Simulation summary

[CuF₄(H₂O)₂]⁻ dissolved in water, geometry: octahedral, multiplicity: 3 by ωB97M-V/SMD//B3LYP-D4 with no outer waters -> intrinsic atomic orbital charge on Cu 1.85 e, mean intrinsic atomic orbital charge per F ligand -0.76 e, mean intrinsic atomic orbital charge per water ligand 0.10 e, intrinsic atomic orbital charge on the most positive H 0.434 e, spin population on Cu 1.17